Calculated properties

formula  space group  system  theory  remark  result
ordered Hf0.5Zr0.5O2  #7  gallium–gallium defect pair (Ga_Hf–Ga_Hf), polar orthorhombic phase, Hf and Zr in alternate (001) planes, charge -1, spin 1/2, about C1 symmetry, nucleus: O with 1 Hf at 2.04 Å, 1 Ga at 2.16 Å, 1 Zr at 2.16 Å and 1 O at 2.27 Å, 2.27 Å from the atom with the most spin  PBEsol on HSE06 geometries  this charge is never the stable one  isotropic ¹⁷O hyperfine coupling a -48.4 MHz; axial ¹⁷O hyperfine coupling b (A∥ = a + 2b) -46.7 MHz; quadrupole coupling eQVzz/h of ¹⁷O -3.98 MHz; net spin on the atom (in its Voronoi cell) 0.298 electrons
alpha-Al2O3  R-3c  Na on Al's site, charge 0, spin 1, about C1 symmetry, nucleus: O with 4 Al at 1.87 to 2.04 Å, 2.17 Å from the atom with the most spin  r2SCAN on HSE06 geometries  in a test radical the isotropic part was over 25% off the all-electron value  isotropic ¹⁷O hyperfine coupling a -31.7 MHz; axial ¹⁷O hyperfine coupling b (A∥ = a + 2b) -24.2 MHz
monoclinic hafnium(IV) oxide  -  carbon–strontium defect pair (C_O–Sr_Hf), charge -1, spin 1/2, on the O site with 3 Hf at a mean 2.08 Å, about C1 symmetry, nucleus: O with 1 C at 1.47 Å and 3 Hf at 2.19 to 2.24 Å, 1.47 Å from the atom with the most spin  HSE06  -  isotropic ¹⁷O hyperfine coupling a -9.59 MHz; axial ¹⁷O hyperfine coupling b (A∥ = a + 2b) -11.2 MHz; quadrupole coupling eQVzz/h of ¹⁷O -7.06 MHz; field-gradient asymmetry η 0.42; net spin on the atom (in its Voronoi cell) 0.068 electrons; net s spin on the atom (in its PAW sphere) 0.001 electrons
β-Ga2O3  C2/m  Ge on Ga's site next to interstitial O, charge 0, spin 1/2, on the Ga site with 4 O at a mean 1.84 Å, about C1 symmetry, nucleus: O with 1 Ge at 1.80 Å and 2 Ga at 1.92 to 1.94 Å, 2.47 Å from the atom with the most spin  PBEsol on HSE06 geometries  this charge is never the stable one  isotropic ¹⁷O hyperfine coupling a -9.87 MHz; axial ¹⁷O hyperfine coupling b (A∥ = a + 2b) -5.68 MHz; quadrupole coupling eQVzz/h of ¹⁷O 6.33 MHz; net spin on the atom (in its Voronoi cell) 0.031 electrons
HfSiO4  I41/amd  Al on Si's site next to P on Si's site, charge +1, spin 1/2, about Cs symmetry, nucleus: O with 1 Al at 1.81 Å and 2 Hf at 2.20 to 2.33 Å, with the most spin  HSE06  -  isotropic ¹⁷O hyperfine coupling a -47.9 MHz; axial ¹⁷O hyperfine coupling b (A∥ = a + 2b) -125 MHz; quadrupole coupling eQVzz/h of ¹⁷O -14.5 MHz; field-gradient asymmetry η 0.18; net spin on the atom (in its Voronoi cell) 0.844 electrons; net s spin on the atom (in its PAW sphere) 0.012 electrons
monoclinic zirconium(IV) oxide  #14  substitutional ruthenium on the zirconium site (Ru_Zr), charge -3, spin 1/2, about C1 symmetry, nucleus: O with 2 Zr at 1.92 to 2.00 Å, 2.89 Å from the atom with the most spin  r2SCAN on HSE06 geometries  this charge is never the stable one; in a test radical the isotropic part was over 25% off the all-electron value  isotropic ¹⁷O hyperfine coupling a -2.30 MHz; axial ¹⁷O hyperfine coupling b (A∥ = a + 2b) -0.64 MHz
quartz (silicon(IV) oxide)  #154  zirconium–oxygen defect pair (Zr_Si–O_i), charge -1, spin 1/2, about C1 symmetry, nucleus: O with 1 Si at 1.79 Å, 1 O at 2.04 Å and 1 Zr at 2.06 Å, part of the defect and with the most spin  HSE06  -  isotropic ¹⁷O hyperfine coupling a -31.0 MHz; axial ¹⁷O hyperfine coupling b (A∥ = a + 2b) -96.9 MHz; quadrupole coupling eQVzz/h of ¹⁷O -8.52 MHz; field-gradient asymmetry η 0.47; net spin on the atom (in its Voronoi cell) 0.586 electrons; net s spin on the atom (in its PAW sphere) 0.008 electrons
B1 magnesium monoxide  -  titanium–vacancy defect pair (Ti_Mg–Vac_O), charge 0, spin 1, about C4v symmetry, nucleus: O with 5 Mg at 2.08 to 2.12 Å and 1 Ti at 2.14 Å, 2.14 Å from the atom with the most spin, mean of 4 alike  HSE06  -  isotropic ¹⁷O hyperfine coupling a -0.57 MHz; axial ¹⁷O hyperfine coupling b (A∥ = a + 2b) -2.52 MHz; quadrupole coupling eQVzz/h of ¹⁷O 0.73 MHz; field-gradient asymmetry η 0.31; net spin on the atom (in its Voronoi cell) 0.038 electrons; net p spin on the atom (in its PAW sphere) 0.010 electrons